DFT results

[DD-PBE0 on HSE06 geometries] 2H-AlN, pair made of the nitrogen vacancy and a gallium dopant on an aluminum site, charge -2, spin 1/2, about Cs symmetry, nucleus: Al with 4 N at 1.86 to 1.90 Å, 5.25 Å from the atom with the most spin, mean of 2 alike: ²⁷Al quadrupolar coupling constant = -2.96 MHz, Voronoi spin population of the atom = 0.010 electrons
[DD-PBE0 on HSE06 geometries] sapphire (Al2O3), pair made of a zirconium dopant on an aluminum site and a fluorine dopant on an oxygen site, charge +1, spin 1/2, about C1 symmetry, nucleus: Al with 6 O at 1.83 to 1.98 Å, 3.56 Å from the atom with the most spin: ²⁷Al quadrupolar coupling constant = -3.15 MHz, Voronoi spin population of the atom = 0.003 electrons